At the transition-state theory on RPBE//r²SCAN+rVV10 level, the reaction O-H* + Si3H8 → O-SiH2(SiH3)* + SiH4 (first ligand exchange) on SiO2 (amorphous, OH coverage 4.1 nm⁻²) (1.45 nm² cell) (remark: r2SCAN+rVV10 missed its lab check on barriers; one patch of a glass that a learned potential made) shows a common logarithm of the reaction rate in s⁻¹ per open site under 1 Torr of reactant gas at 100 °C of -28.9, a common logarithm of the reaction rate in s⁻¹ per open site under 1 Torr of reactant gas at 200 °C of -22.9, a common logarithm of the reaction rate in s⁻¹ per open site under 1 Torr of reactant gas at 300 °C of -18.9 and a common logarithm of the reaction rate in s⁻¹ per open site under 1 Torr of reactant gas at 400 °C of -16.1.